Relaxed structures from a DFT study of MoOCl3 adsorbed on Mo(110) precovered with 8.0 Cl per nm²

They can include metastable forms and reference structures, such as a clean host or a free molecule. Learned potentials proposed many of the starting structures, and made any amorphous part.

A slab (Cl12Mo65O), relaxed in rev-vdW-DF2 with the first 32 atoms held:
78
Lattice="10.9074 0 0 -3.6358 10.2836 0 0 0 27.5" pbc="T T F"
Mo 0 0 6
Mo 2.727 0 6
Mo 5.454 0 6
Mo 8.181 0 6
Mo -0.909 2.571 6
Mo 1.818 2.571 6
Mo 4.545 2.571 6
Mo 7.272 2.571 6
Mo -1.818 5.142 6
Mo 0.909 5.142 6
Mo 3.636 5.142 6
Mo 6.363 5.142 6
Mo -2.727 7.713 6
Mo 0 7.713 6
Mo 2.727 7.713 6
Mo 5.454 7.713 6
Mo 0.909 1.285 8.226
Mo 3.636 1.285 8.226
Mo 6.363 1.285 8.226
Mo 9.089 1.285 8.226
Mo 0 3.856 8.226
Mo 2.727 3.856 8.226
Mo 5.454 3.856 8.226
Mo 8.181 3.856 8.226
Mo -0.909 6.427 8.226
Mo 1.818 6.427 8.226
Mo 4.545 6.427 8.226
Mo 7.272 6.427 8.226
Mo -1.818 8.998 8.226
Mo 0.909 8.998 8.226
Mo 3.636 8.998 8.226
Mo 6.363 8.998 8.226
Mo 1.822 2.567 10.434
Mo 3.616 5.113 10.435
Mo 6.381 5.119 10.436
Mo -1.823 5.158 10.449
Mo 0.863 5.151 10.431
Mo 5.471 7.717 10.427
Mo 4.549 10.279 10.413
Mo 10.904 0.006 10.469
Mo 4.553 2.55 10.482
Mo -0.912 2.586 10.509
Mo 7.276 2.577 10.467
Mo -2.713 7.721 10.48
Mo 0.024 7.72 10.459
Mo 2.731 7.705 10.461
Mo -0.91 10.281 10.481
Mo 1.845 10.281 10.487
Mo 2.66 3.899 12.507
Mo 6.437 1.183 12.601
Mo 0.019 3.842 12.645
Mo 4.634 6.315 12.578
Mo -0.921 6.445 12.628
Mo -1.775 9.017 12.631
Mo 6.332 9.046 12.597
Mo 0.978 1.301 12.692
Mo 3.661 1.318 12.69
Mo 8.995 1.269 12.692
Mo 5.448 3.833 12.729
Mo 8.135 3.927 12.702
Mo 1.839 6.358 12.704
Mo 7.238 6.473 12.731
Mo 3.748 8.947 12.704
Mo 0.865 9.045 12.745
O 2.272 8.071 13.853
Cl 3.806 3.146 14.494
Cl -1.246 4.818 14.489
Cl -3.129 9.885 14.474
Cl 5.059 0.433 14.592
Cl -0.589 8.069 14.578
Cl 0.882 2.681 14.69
Cl 6.765 3.585 14.72
Mo 3.667 6.843 14.77
Cl 8.93 1.506 15.023
Cl 7.339 6.815 15.03
Cl 1.653 5.729 15.242
Cl 4.579 8.936 15.197
Cl 4.694 5.726 16.479

A slab (Cl12Mo65O), relaxed in rev-vdW-DF2 with the first 32 atoms held:
78
Lattice="10.9074 0 0 -3.6358 10.2836 0 0 0 27.5" pbc="T T F"
Mo 0 0 6
Mo 2.727 0 6
Mo 5.454 0 6
Mo 8.181 0 6
Mo -0.909 2.571 6
Mo 1.818 2.571 6
Mo 4.545 2.571 6
Mo 7.272 2.571 6
Mo -1.818 5.142 6
Mo 0.909 5.142 6
Mo 3.636 5.142 6
Mo 6.363 5.142 6
Mo -2.727 7.713 6
Mo 0 7.713 6
Mo 2.727 7.713 6
Mo 5.454 7.713 6
Mo 0.909 1.285 8.226
Mo 3.636 1.285 8.226
Mo 6.363 1.285 8.226
Mo 9.089 1.285 8.226
Mo 0 3.856 8.226
Mo 2.727 3.856 8.226
Mo 5.454 3.856 8.226
Mo 8.181 3.856 8.226
Mo -0.909 6.427 8.226
Mo 1.818 6.427 8.226
Mo 4.545 6.427 8.226
Mo 7.272 6.427 8.226
Mo -1.818 8.998 8.226
Mo 0.909 8.998 8.226
Mo 3.636 8.998 8.226
Mo 6.363 8.998 8.226
Mo 2.719 -0.001 10.419
Mo -0.873 2.61 10.358
Mo 4.553 10.254 10.424
Mo 7.267 10.277 10.406
Mo 1.832 2.57 10.471
Mo 4.554 2.574 10.461
Mo 7.281 2.583 10.453
Mo 0.932 5.125 10.499
Mo 3.634 5.104 10.503
Mo -1.815 5.18 10.454
Mo 6.367 5.152 10.457
Mo -0.015 7.73 10.491
Mo 2.72 7.668 10.477
Mo 5.436 7.689 10.498
Mo 8.147 7.737 10.484
Mo 1.831 10.267 10.468
Mo 0.917 1.292 12.529
Mo 9.154 1.421 12.532
Mo 3.747 1.24 12.606
Mo 8.262 3.828 12.597
Mo -0.913 6.441 12.565
Mo 0.866 9.041 12.611
Mo 6.483 1.156 12.668
Mo 5.563 3.777 12.698
Mo -0.059 3.895 12.685
Mo 4.601 6.264 12.717
Mo 7.218 6.452 12.709
Mo 3.583 8.937 12.681
Mo -1.913 9.107 12.703
Mo 6.313 9.149 12.745
Mo 2.769 3.797 12.798
Mo 1.799 6.44 12.764
O 4.894 8.938 14.217
Cl 1.105 2.703 14.535
Cl 4.175 2.769 14.533
Cl -2.133 7.314 14.48
Cl 0.133 5.517 14.581
Cl 3.102 5.477 14.601
Cl 2.091 8.237 14.571
Cl -0.397 9.996 14.569
Mo 8.71 0.527 14.732
Cl 7.192 3.924 14.708
Cl 5.878 6.565 14.802
Cl 7.335 9.884 15.024
Cl 6.433 0.934 15.223
Cl 9.326 1.946 16.462

A slab (Cl12Mo65O), relaxed in rev-vdW-DF2 with the first 32 atoms held:
78
Lattice="10.9074 0 0 -3.6358 10.2836 0 0 0 27.5" pbc="T T F"
Mo 0 0 6
Mo 2.727 0 6
Mo 5.454 0 6
Mo 8.181 0 6
Mo -0.909 2.571 6
Mo 1.818 2.571 6
Mo 4.545 2.571 6
Mo 7.272 2.571 6
Mo -1.818 5.142 6
Mo 0.909 5.142 6
Mo 3.636 5.142 6
Mo 6.363 5.142 6
Mo -2.727 7.713 6
Mo 0 7.713 6
Mo 2.727 7.713 6
Mo 5.454 7.713 6
Mo 0.909 1.285 8.226
Mo 3.636 1.285 8.226
Mo 6.363 1.285 8.226
Mo 9.089 1.285 8.226
Mo 0 3.856 8.226
Mo 2.727 3.856 8.226
Mo 5.454 3.856 8.226
Mo 8.181 3.856 8.226
Mo -0.909 6.427 8.226
Mo 1.818 6.427 8.226
Mo 4.545 6.427 8.226
Mo 7.272 6.427 8.226
Mo -1.818 8.998 8.226
Mo 0.909 8.998 8.226
Mo 3.636 8.998 8.226
Mo 6.363 8.998 8.226
Mo 0.016 0.026 10.434
Mo 7.248 2.549 10.432
Mo -0.906 2.612 10.4
Mo 6.367 5.124 10.447
Mo 9.081 5.141 10.428
Mo 2.724 7.74 10.446
Mo 4.558 10.27 10.417
Mo 1.822 2.584 10.466
Mo 4.538 2.561 10.522
Mo 0.905 5.132 10.48
Mo 3.625 5.146 10.456
Mo -2.716 7.718 10.456
Mo 0.006 7.71 10.479
Mo 5.462 7.713 10.453
Mo -0.889 10.277 10.521
Mo 1.824 10.259 10.489
Mo 4.569 6.335 12.531
Mo 3.617 1.291 12.612
Mo 9.136 1.316 12.568
Mo 0.003 3.847 12.649
Mo 5.464 3.867 12.615
Mo 8.144 3.858 12.621
Mo -1.061 6.443 12.646
Mo 1.818 6.447 12.581
Mo 6.384 8.95 12.648
Mo -1.834 8.974 12.615
Mo 6.462 1.178 12.739
Mo 0.829 1.383 12.664
Mo 7.249 6.422 12.715
Mo 3.716 9.033 12.727
Mo 2.753 3.871 12.83
Mo 0.967 8.946 12.803
O 5.131 8.727 14.222
Cl 4.842 0.465 14.548
Cl 6.748 2.976 14.505
Cl -1.431 4.628 14.506
Cl 2.309 2.086 14.58
Cl 4.351 4.883 14.581
Cl 1.399 4.974 14.567
Cl 2.436 7.938 14.561
Cl -0.67 7.989 14.59
Cl -3.085 9.769 14.704
Mo 9.148 0.314 14.808
Cl 7.044 6.532 15.043
Cl 7.354 0.231 16.287
Cl 10.122 1.846 16.273

A slab (Cl12Mo65O), relaxed in rev-vdW-DF2 with the first 32 atoms held:
78
Lattice="10.9074 0 0 -3.6358 10.2836 0 0 0 27.5" pbc="T T F"
Mo 0 0 6
Mo 2.727 0 6
Mo 5.454 0 6
Mo 8.181 0 6
Mo -0.909 2.571 6
Mo 1.818 2.571 6
Mo 4.545 2.571 6
Mo 7.272 2.571 6
Mo -1.818 5.142 6
Mo 0.909 5.142 6
Mo 3.636 5.142 6
Mo 6.363 5.142 6
Mo -2.727 7.713 6
Mo 0 7.713 6
Mo 2.727 7.713 6
Mo 5.454 7.713 6
Mo 0.909 1.285 8.226
Mo 3.636 1.285 8.226
Mo 6.363 1.285 8.226
Mo 9.089 1.285 8.226
Mo 0 3.856 8.226
Mo 2.727 3.856 8.226
Mo 5.454 3.856 8.226
Mo 8.181 3.856 8.226
Mo -0.909 6.427 8.226
Mo 1.818 6.427 8.226
Mo 4.545 6.427 8.226
Mo 7.272 6.427 8.226
Mo -1.818 8.998 8.226
Mo 0.909 8.998 8.226
Mo 3.636 8.998 8.226
Mo 6.363 8.998 8.226
Mo 0.008 0.014 10.429
Mo -0.866 2.592 10.445
Mo 1.838 2.56 10.445
Mo 4.533 2.576 10.37
Mo 6.356 5.137 10.416
Mo 3.641 5.161 10.433
Mo 5.44 7.721 10.424
Mo 8.182 7.698 10.39
Mo 7.264 2.561 10.457
Mo 9.082 5.128 10.505
Mo -0.008 7.701 10.536
Mo 2.707 7.712 10.489
Mo -0.921 10.282 10.465
Mo 1.83 10.258 10.541
Mo 4.537 10.269 10.452
Mo 0.894 5.164 10.551
Mo 4.488 6.446 12.515
Mo 6.428 1.345 12.642
Mo 9.149 1.299 12.592
Mo 3.754 1.434 12.569
Mo 5.416 3.726 12.579
Mo 0.031 3.768 12.623
Mo 8.171 3.897 12.647
Mo 7.286 6.509 12.578
Mo -1.971 8.865 12.61
Mo 6.343 8.942 12.582
Mo 2.711 3.888 12.658
Mo 1.827 6.41 12.723
Mo 0.937 9.052 12.688
Mo 0.836 1.173 12.831
Mo -0.896 6.384 12.904
Mo 3.633 9.02 12.862
O 7.805 0.529 13.909
Cl -0.745 10.166 14.311
Cl 6.598 4.931 14.395
Cl 5.103 2.188 14.626
Cl 1.42 2.885 14.581
Cl -1.311 4.401 14.559
Cl 3.4 5.519 14.579
Cl -2.399 7.429 14.626
Cl 0.581 6.691 14.84
Mo 9.777 0.431 14.907
Cl 5.403 8.467 14.872
Cl 2.219 9.139 14.869
Cl 8.79 1.94 16.327
Cl 0.601 0.053 16.392

A slab (Cl12Mo65O, net moment 1.2 μB), relaxed in rev-vdW-DF2 with the first 32 atoms held:
78
Lattice="10.9074 0 0 -3.6358 10.2836 0 0 0 27.5" pbc="T T F"
Mo 0 0 6
Mo 2.727 0 6
Mo 5.454 0 6
Mo 8.181 0 6
Mo -0.909 2.571 6
Mo 1.818 2.571 6
Mo 4.545 2.571 6
Mo 7.272 2.571 6
Mo -1.818 5.142 6
Mo 0.909 5.142 6
Mo 3.636 5.142 6
Mo 6.363 5.142 6
Mo -2.727 7.713 6
Mo 0 7.713 6
Mo 2.727 7.713 6
Mo 5.454 7.713 6
Mo 0.909 1.285 8.226
Mo 3.636 1.285 8.226
Mo 6.363 1.285 8.226
Mo 9.089 1.285 8.226
Mo 0 3.856 8.226
Mo 2.727 3.856 8.226
Mo 5.454 3.856 8.226
Mo 8.181 3.856 8.226
Mo -0.909 6.427 8.226
Mo 1.818 6.427 8.226
Mo 4.545 6.427 8.226
Mo 7.272 6.427 8.226
Mo -1.818 8.998 8.226
Mo 0.909 8.998 8.226
Mo 3.636 8.998 8.226
Mo 6.363 8.998 8.226
Mo 1.817 2.571 10.447
Mo 6.348 5.149 10.444
Mo 2.737 7.702 10.443
Mo 8.171 7.724 10.44
Mo 4.558 10.278 10.441
Mo 2.731 0.003 10.457
Mo 5.43 0.017 10.482
Mo -0.908 2.576 10.458
Mo 4.543 2.564 10.455
Mo 7.271 2.571 10.463
Mo -1.793 5.125 10.482
Mo 0.904 5.138 10.456
Mo 3.648 5.16 10.459
Mo 0.001 7.712 10.463
Mo 5.453 7.713 10.545
Mo 7.257 10.263 10.456
Mo 6.394 1.247 12.542
Mo 0.933 1.32 12.526
Mo 2.701 3.821 12.532
Mo 8.152 3.891 12.539
Mo -0.954 6.444 12.542
Mo 0.954 8.982 12.539
Mo 9.12 1.307 12.668
Mo 5.413 3.827 12.667
Mo 1.808 6.382 12.67
Mo 4.507 6.38 12.65
Mo 7.344 6.39 12.68
Mo -1.807 9.036 12.668
Mo 3.576 9.045 12.687
Mo 6.399 9.049 12.656
Mo 3.581 1.328 12.93
Mo 0.059 3.818 12.93
Cl 5.856 5.461 14.544
Cl 5.358 2.11 14.603
Cl 1.8 2.549 14.594
Cl 9.184 3.034 14.604
Cl 0.202 5.756 14.607
Cl 3.197 7.33 14.57
Cl 7.71 8.105 14.584
Cl -0.201 9.671 14.604
Cl 5.072 9.969 14.585
Cl 3.355 4.553 16.971
Cl 6.826 3.876 17.6
Cl 5.38 7.391 17.612
Mo 5.113 5.224 18.265
O 4.63 5.044 19.856

A slab (Cl9Mo64), relaxed in rev-vdW-DF2 with the first 32 atoms held:
73
Lattice="10.9074 0 0 -3.6358 10.2836 0 0 0 27.5" pbc="T T F"
Mo 0 0 6
Mo 2.727 0 6
Mo 5.454 0 6
Mo 8.181 0 6
Mo -0.909 2.571 6
Mo 1.818 2.571 6
Mo 4.545 2.571 6
Mo 7.272 2.571 6
Mo -1.818 5.142 6
Mo 0.909 5.142 6
Mo 3.636 5.142 6
Mo 6.363 5.142 6
Mo -2.727 7.713 6
Mo 0 7.713 6
Mo 2.727 7.713 6
Mo 5.454 7.713 6
Mo 0.909 1.285 8.226
Mo 3.636 1.285 8.226
Mo 6.363 1.285 8.226
Mo 9.089 1.285 8.226
Mo 0 3.856 8.226
Mo 2.727 3.856 8.226
Mo 5.454 3.856 8.226
Mo 8.181 3.856 8.226
Mo -0.909 6.427 8.226
Mo 1.818 6.427 8.226
Mo 4.545 6.427 8.226
Mo 7.272 6.427 8.226
Mo -1.818 8.998 8.226
Mo 0.909 8.998 8.226
Mo 3.636 8.998 8.226
Mo 6.363 8.998 8.226
Mo 7.263 2.569 10.444
Mo 3.64 5.126 10.433
Mo 0.874 5.168 10.449
Mo 0.007 7.726 10.404
Mo 2.706 7.703 10.428
Mo 4.549 10.278 10.443
Mo 2.722 0.007 10.471
Mo 5.444 0.006 10.476
Mo 4.578 2.546 10.549
Mo -0.886 2.592 10.46
Mo 1.808 2.574 10.468
Mo -1.797 5.141 10.45
Mo 6.372 5.136 10.477
Mo 5.454 7.694 10.481
Mo 8.149 7.729 10.497
Mo 7.271 10.278 10.489
Mo 9.06 1.221 12.516
Mo 2.618 3.979 12.536
Mo 3.679 9.021 12.52
Mo 8.137 3.787 12.612
Mo 1.934 6.417 12.594
Mo 7.311 6.388 12.574
Mo -0.902 6.543 12.636
Mo 4.529 6.476 12.632
Mo -1.759 8.942 12.572
Mo 0.921 1.273 12.719
Mo 3.589 1.325 12.687
Mo -0.024 3.798 12.723
Mo 5.407 3.865 12.679
Mo 0.88 9.028 12.656
Mo 6.433 1.236 12.802
Mo 6.339 9.009 12.942
Cl -1.492 4.984 14.492
Cl 4.833 0.297 14.599
Cl 6.814 3.032 14.61
Cl 3.69 3.273 14.558
Cl 6.009 6.999 14.608
Cl 0.819 7.264 14.578
Cl -2.795 9.662 14.638
Cl 4.727 10.123 14.605
Cl 0.453 2.537 14.816
